DFT results

When NiCu<sub>2</sub> (Cmcm, No. 63) is calculated with r²SCAN-L, the D(E) averaged from about 0.2 eV below to about 0.2 eV above E<sub>F</sub> is 0.496 states/eV per atom.

When Al<sub>4</sub>Fe<sub>2</sub>IrRh (P4/mmm, No. 123) (on the lattice of Ti4Fe2IrRh) is calculated with N12, the D(E) averaged from about 0.2 eV below to about 0.2 eV above E<sub>F</sub> is 0.759 states/eV per atom and the maximum atom-resolved spin moment is 0.000 μ_B.

When Pd<sub>2</sub>Au<sub>3</sub>CoIn<sub>3</sub> (P-62m, No. 189) (at 5 GPa) is calculated with DFT-r2SCAN, the D(E) averaged from about 0.2 eV below to about 0.2 eV above E<sub>F</sub> is 0.341 states/eV per atom, the spin polarization ratio near the Fermi energy is -14.78 % and the maximum atom-resolved spin moment is 1.867 μ_B.

We ran DFT-HSE06 on L21 TiCu<sub>2</sub>Al (+2.4% biaxial strain in the (111) plane, other dimensions held) and found that its D(E) averaged from about 0.2 eV below to about 0.2 eV above E<sub>F</sub> is 0.327 states/eV per atom and its Fermi velocity averaged over the Fermi surface is 6.810 10⁵ m/s.

We ran AM05 on monoclinic IrO6Sr2Zr (C2/m) and found that its D(E) averaged from about 0.2 eV below to about 0.2 eV above E<sub>F</sub> is 0.508 states/eV per atom, its spin polarization ratio near the Fermi energy is -24.95 % and its maximum atom-resolved spin moment is 0.420 μ_B.

We ran HLE17 on IrSn<sub>2</sub> (Fm-3m, No. 225) (+1.6% biaxial strain in the (001) plane, other dimensions held) and found that its D(E) averaged from about 0.2 eV below to about 0.2 eV above E<sub>F</sub> is 0.417 states/eV per atom and its Fermi velocity averaged over the Fermi surface is 7.785 10⁵ m/s.

We ran DFT-HSE06 on ordered Ti<sub>0.75</sub>Hf<sub>0.25</sub>C (Cmmm, No. 65) (-3% biaxial strain in the (001) plane, other dimensions held) and found that its D(E) averaged from about 0.2 eV below to about 0.2 eV above E<sub>F</sub> is 0.095 states/eV per atom.

When HgCu5 (P-62m) is calculated with MS2, the D(E) averaged from about 0.2 eV below to about 0.2 eV above E<sub>F</sub> is 0.287 states/eV per atom.

When EuZnIn (Imm2, No. 44) (-0.8% biaxial strain in the (001) plane) is calculated with DFT-r2SCAN, the D(E) averaged from about 0.2 eV below to about 0.2 eV above E<sub>F</sub> is 1.037 states/eV per atom, the spin polarization ratio near the Fermi energy is 71.79 %, the maximum atom-resolved spin moment is 6.945 μ_B, the strain energy is 0.952 meV per atom and the average in-plane stress (tensile positive) is -0.739 GPa.

We ran HSE06+D3(BJ) on Nb2TiSe6 (C2/m) and found that its D(E) averaged from about 0.2 eV below to about 0.2 eV above E<sub>F</sub> is 0.426 states/eV per atom.

When Ti2WHf3 (P4/mmm) is calculated with BEEF-vdW, the D(E) averaged from about 0.2 eV below to about 0.2 eV above E<sub>F</sub> is 1.932 states/eV per atom.

We ran BEEF-vdW on La<sub>4</sub>CoBi<sub>2</sub> (I4/mmm, No. 139) and found that its D(E) averaged from about 0.2 eV below to about 0.2 eV above E<sub>F</sub> is 0.915 states/eV per atom.